DFT results

3C-SiC, Au substituting for Si (Au_{Si}), 3C polytype, charge 0, spin 3/2, about Td symmetry, nucleus: Si with 4 C at 1.88 to 1.89 Å, 5.34 Å from the atom with the most spin, mean of 12 alike; HSE06 (remark: the isotropic part lacks core polarization); smallest-magnitude principal value of the ²⁹Si hyperfine tensor: 0.42 MHz; intermediate-magnitude principal value of the ²⁹Si hyperfine tensor: 0.77 MHz; largest-magnitude principal value of the ²⁹Si hyperfine tensor: 0.81 MHz
beta-Si3N4 (space group P63/m), Si on N's site next to Ti on Si's site, charge 0, spin 1/2, on the N site with 3 Si at a mean 1.73 Å, about Cs symmetry, nucleus: Si with 4 N at 1.71 to 1.75 Å, 3.62 Å from the atom with the most spin, mean of 2 alike; HSE06 (remark: the isotropic part lacks core polarization); smallest-magnitude principal value of the ²⁹Si hyperfine tensor: -4.38 MHz; intermediate-magnitude principal value of the ²⁹Si hyperfine tensor: -4.46 MHz; largest-magnitude principal value of the ²⁹Si hyperfine tensor: -5.92 MHz
α-quartz SiO2 (space group P3221), Zr on Si's site next to interstitial F, charge 0, spin 1/2, about C1 symmetry, nucleus: Si with 4 O at 1.60 to 1.67 Å, 1.67 Å from the atom with the most spin; HSE06 (remark: the isotropic part lacks core polarization); smallest-magnitude principal value of the ²⁹Si hyperfine tensor: 19.0 MHz; intermediate-magnitude principal value of the ²⁹Si hyperfine tensor: 21.8 MHz; largest-magnitude principal value of the ²⁹Si hyperfine tensor: 21.9 MHz
Si, Sn substitutional next to a Pt substitutional (Sn_{Si}–Pt_{Si}), charge +1, spin 1/2, about Cs symmetry, nucleus: Si with 1 Pt at 2.34 Å and 3 Si at 2.34 to 2.39 Å, 4.04 Å from the atom with the most spin, mean of 2 alike; HSE06 (remark: the isotropic part lacks core polarization); smallest-magnitude principal value of the ²⁹Si hyperfine tensor: -5.77 MHz; intermediate-magnitude principal value of the ²⁹Si hyperfine tensor: -7.62 MHz; largest-magnitude principal value of the ²⁹Si hyperfine tensor: -28.6 MHz